Simulation summary

Crystal  System  Functional  Remark  Result
amorphous InGaZnO4 with a low mass density of 5.24 g cm⁻³  O atom (bonded to 2 In and 1 Zn at 2.00 to 2.08 Å), quenched structure 8, no defects  r2SCAN with semicore states  such values missed their lab check; a learned potential made the glass  quadrupole coupling C_Q of ¹⁷O 6.01 MHz
amorphous oxide with a metal composition of In:Ga:Zn = 3:1:1  O atom (bonded to 4 In at 2.09 to 2.48 Å), quenched structure 4, no defects  r2SCAN meta-GGA  such values missed their lab check; a learned potential made the glass  quadrupole coupling C_Q of ¹⁷O -2.79 MHz; field-gradient asymmetry η 0.31
Ga2O3 with an amorphous structure  O atom (bonded to 3 Ga at 1.86 to 1.97 Å), quenched structure 2, no defects  r2SCAN meta-GGA  such values missed their lab check; a learned potential made the glass  quadrupole coupling C_Q of ¹⁷O 6.09 MHz; field-gradient asymmetry η 0.23
amorphous Ga-Zn oxide (Ga:Zn = 1:1)  O atom (bonded to 3 Ga at 1.85 to 2.03 Å), defect-free, quenched sample 1  r2SCAN meta-GGA  such values missed their lab check; a learned potential made the glass  quadrupole coupling C_Q of ¹⁷O 4.91 MHz; field-gradient asymmetry η 0.37